Crystal & Symmetry & Method & Remark & net magnetic moment μ [μB/atom] \\
\hline
Os3ErB2 & P6/mmm, #191 & DFT (r2SCAN) & 4f moments left out & 0.00 \\